DFT results

Formula; Symmetry; System; experimental value; Functional; Remark; Result
trigonal BeMn3Te4; P3m1, no. 156; at the lattice parameters of BeCd3Te4; -; DFT-PBEsol; -; largest on-site spin moment 4.506 μ_B
orthorhombic CrPt4Pd; Pmmm, no. 47; -; -; r²SCAN+rVV10; -; "electronic density of states near the Fermi level (within about 0.4 eV) 1.118 states/eV per atom; DOS spin polarization near E_F 36.03 %; largest on-site spin moment 2.973 μ_B"
tetragonal ZnAg2SiTe4; I-42m, no. 121; -; -; DFT-r2SCAN; without LO-TO splitting; top zone-centre optical mode 344 1/cm
hexagonal SrPtSb; P-6m2, no. 187; -; -; TM; -; "electronic density of states near the Fermi level (within about 0.2 eV) 0.474 states/eV per atom; ⟨v_F⟩ 6.313 10⁵ m/s"
MgZn2S3; P3m1; +1% biaxial strain in the (0001) plane; -; DFT-PBEsol; -; theoretical energy band gap 2.20 eV
MgSbS2Br; C2/m; -; -; DFT-r2SCAN; -; volume per atom 23.8 A^3/atom
ilmenite NiTiO3; R-3; -; formation enthalpy = -287.35 kcal/mol (298 K); DFT-r2SCAN; not the ground state; enthalpy of formation -2.48 eV/atom
cubic HfRu2Si; Fm-3m, no. 225; -; -; HSEsol; -; theoretical direct band gap 0.907 eV